r2SCAN on r2SCAN+rVV10 geometries predicts that a surface Hf atom (bonded to 4 F and 4 O; 2.2 Å below the adsorbate-free surface's top heavy atom) beside intact adsorbed H2O on fluorinated monoclinic HfO2(-111) with a surface F density of 18.3 × 10¹⁴ cm⁻² (adsorbed at an areal density of 0.76/nm²) (remark: the surface is metastable, as it has a lower form; a bond of the surface opens) has a Bader charge of Hf (ground state) of 2.74 e and a Bader charge of Hf (with the core hole, counting its charge) of 2.93 e.